[r2SCAN+D4] Cd₂Se₂Te₃Zn₃ (space group R3m): formation energy = -0.6 eV per atom
[MACE-MPA-0 (machine-learned potential)] Hf₃N₄Ti (space group Cmmm): formation energy = -1.8 eV per atom